Compound, Space group, Functional, Remark, Energy difference ΔE with respect to the Pbcm phase [meV per atom]
hexagonal TlF, P6_3/mmc, r2SCAN, doubtful: it includes the strain energy of another functional's geometry, 108.0